[DFT-r2SCAN] SrTa2SO5 (Cm) (remark: doubtful: the cell and its end members may not have kept one structure): energy of mixing from SrTa2O6 and SrTa2S6 in the P-31m structure = 8.853 meV/atom